B2Ru3Th (P6/mmm), (11-21) surface plane / GGA-PBE / E_surf: 2.0 J/m^2
Lu3Zr (I4/mmm), (112) surface plane / GGA-PBE / E_surf: 1.2 J/m^2
LiLu2Os (Fm-3m), (110) surface plane / r²SCAN / E_surf: 1.5 J/m^2
BaSi (barium monosilicide) (I41/amd), (001) surface plane / GGA-PBE / E_surf: 0.2 J/m^2
CaCdSi (P63/mmc), (0001) surface plane / r²SCAN / E_surf: 0.8 J/m^2
BS3Tb (Pna21), (100) surface plane / r²SCAN / E_surf: 0.5 J/m^2
Ir2NaP2 (I4/mmm), (001) surface plane, different surface termination / r²SCAN / E_surf: 0.4 J/m^2
ordered LaCoGe0.5Si0.5 (P4/nmm), (001) surface plane, treated as non-magnetic / r²SCAN / E_surf: 0.4 J/m^2
H2La2RbS2 (P-3m1), (01-15) surface plane / r²SCAN / E_surf: 0.4 J/m^2
AlRuTh (P-62m), (10-10) surface plane / r²SCAN / E_surf: 1.5 J/m^2
BaNiSn3 (I4mm), (001) surface plane, treated as non-magnetic / r²SCAN / E_surf: 0.8 J/m^2
NaP4Ti3 (R-3m), (01-18) surface plane / r²SCAN / E_surf: 0.7 J/m^2